DFT results

| crystal | space group | theory | net magnetization [Bohr magnetons per atom] |
|---|---|---|---|
| Tl4PbO3 | R-3m | optB86b-vdW | 0.00 |